Compound & System & Theory & Remark & Soft-mode share of the ionic permittivity along a & Soft-mode share of the ionic permittivity along b & Soft-mode share of the ionic permittivity along c \\
\hline
rutile TiO$_2$ codoped with 4 In_Ti and 4 Sb_Ti per 8 f.u. & lowest-energy configuration found, zero stress, space group P-421m, axes of the ideal rutile cell with a ≤ b & PBEsol & the same calculation in r2SCAN+rVV10 missed its lab check; the gap is narrow, which makes responses unsure; undoped rutile TiO2 comes out much too soft & 0.13 & 0.13 & 0.15 \\
rutile TiO$_2$ codoped with 4 Ga_Ti and 4 Sb_Ti per 8 f.u. & lowest-energy configuration found, zero stress, space group P-421m, axes of the ideal rutile cell with a ≤ b & PBEsol & the same calculation in r2SCAN+rVV10 missed its lab check; the gap is narrow, which makes responses unsure; undoped rutile TiO2 comes out much too soft & 0.64 & 0.64 & 0.16 \\
perovskite-type SrGeO$_3$ & space group I4/mcm, zero stress, pseudocubic axes with a ≤ b ≤ c & PBEsol & the same calculation in r2SCAN+rVV10 missed its lab check; its symmetry isn't settled; the gap is narrow, which makes responses unsure & 0.20 & 0.19 & 0.83 \\